{"formula": "InAu₁₁Ca", "sg": "No. 12", "xc": "r²SCAN", "mean interband ε2 from 800 to 2500 nm": 44}
{"formula": "GaSc₄TeSe₂", "sg": "No. 10", "xc": "r²SCAN", "states at the Fermi level [per eV per atom]": 0.43}